Simulation summary

Within DFT-PBEsol, Sr4Te3 (R-3m, no. 166) (remark: without LO-TO splitting) is found to have a top zone-centre optical mode of 149 cm⁻¹.
RhCuAl4 (C2/m) was studied in PET-OMat-S (machine-learned potential) (remark: without LO-TO splitting), where its top zone-centre optical mode equals 390 cm⁻¹.
Mn3MoSe4 (P-43m, no. 215) was studied in MACE-MPA-0 (machine-learned potential) (remark: without LO-TO splitting), where its top zone-centre optical mode equals 220 cm⁻¹.
Within DFT-PBEsol, RaAs2O6 (P-31m, no. 162) (remark: without LO-TO splitting) is found to have a top zone-centre optical mode of 715 cm⁻¹.
Within MACE-MPA-0 (machine-learned potential), Ga2Sc6N (Fm-3m, no. 225) (remark: without LO-TO splitting) is found to have a top zone-centre optical mode of 450 cm⁻¹.
Within r2SCAN+D3(BJ), C18H10Cl2 (P-1, no. 2) (at 4 GPa) (remark: without LO-TO splitting) is found to have a top zone-centre optical mode of 3232 cm⁻¹.
SnHg5Se4Te2 (Pmm2, no. 25) was studied in PET-MAD-S 1.6 (machine-learned potential) (remark: without LO-TO splitting), where its top zone-centre optical mode equals 148 cm⁻¹.
RuCaC (P4/nmm, no. 129) was studied in DFT-HSE06 (remark: without LO-TO splitting), where its top zone-centre optical mode equals 535 cm⁻¹.
Pt2HfSSe5 (Cm, no. 8) was studied in PET-OMAD-S+D3(BJ) (machine-learned potential) (remark: doubtful: it relaxed to a cell whose proportions differ from the given one's by over 8%; without LO-TO splitting), where its top zone-centre optical mode equals 321 cm⁻¹.
Y2SnGeO7 (Cm) was studied in MACE-MPA-0 (machine-learned potential) (remark: without LO-TO splitting), where its top zone-centre optical mode equals 809 cm⁻¹.
C10H2CuF12O4 (P-1, no. 2) (at 1 GPa) was studied in r2SCAN+D3(BJ) (remark: without LO-TO splitting), where its top zone-centre optical mode equals 3290 cm⁻¹.
C2H3AuClN (P21/m, no. 11) (at 1.5 GPa) was studied in rVV10 (remark: without LO-TO splitting), where its top zone-centre optical mode equals 3033 cm⁻¹.